Pt on Si's site next to interstitial C in diamond cubic Si (Fd-3m) was studied in HSE06 (remark: Pt_Si–C_i(0) can rearrange into a lower defect; the host may rearrange around Pt_Si–C_i(0); Pt_Si–C_i can rearrange into a lower defect), where its ε(+/0) − Ev equals 0.22 eV, its Ec − ε(+/0) equals 0.92 eV, its ε(0/-) − Ev equals 0.62 eV and its Ec − ε(0/-) equals 0.53 eV.

Within r²SCAN, SrCoZn₂Ga(1 0 0) (P4/mmm) (terminated by a half-occupied layer of SrZn, with CoZnGa beneath) is found to have a surface energy per unit area of 1.15 J/m².

An aluminum antisite on the nitrogen site (Al_N) in 4H-aluminum nitride (site at 0 0 0.31, multiplicity 2, Wyckoff letter a) was studied in r2SCAN with HSE06 band edges (remark: further charges may be stable), where its Ec − ε(0/-) equals 1.34 eV, its ε(-/2-) − Ev equals 4.81 eV and its Ec − ε(-/2-) equals 0.49 eV.

Hydrogen in an interstitial position (Hᵢ) in ordered BeTe₀.₇₅Se₀.₂₅ (P-4m2) was studied in DD-RSH-CAM, where its ε(+/-) − Ev equals 1.13 eV and its Ec − ε(+/-) equals 1.78 eV.

V_Ga-mediated Sc_Ga diffusion in β-gallium(III) oxide (C2/m) (-3 charge state) was studied in HSE06 (remark: r2SCAN's barrier changed by -0.47 eV from the smaller supercell to the larger, so it may not be converged in the cell's size), where its migration barrier height along [0 1 0] equals 1.92 eV and its highest transition-state energy among solute hops equals 1.92 eV.

A scandium-for-hafnium substitution (Sc_Hf) in ferroelectric orthorhombic hafnia was studied in r2SCAN with HSE06 band edges, where its 300 K emission peak width (FWHM) for capture of a CBM electron by the 0 charge state equals 0.65 eV.

A dilute Al impurity in TaW₇ (Im-3m) was studied in r²SCAN (remark: it replaces W), where its solution enthalpy at the solid solubility limit equals 0.67 eV and its solute relaxation volume equals -1.1 Å³ per solute atom.

Al on Ge's site in BaGeSi3O9 (P-6c2) was studied in HSE06 (remark: further charges may be stable), where its ε(0/-) − Ev equals 0.80 eV and its Ec − ε(0/-) equals 5.20 eV.